DFT results

Within DFT (PBEsol), Cu5Au4Zn3 in P321, no. 150 (remark: doubtful: it includes the strain energy of another functional's geometry) is found to have a Cu3Zn–Au3Zn mixing energy (P-6m2 endmembers as reference) of -5.379 meV atom⁻¹.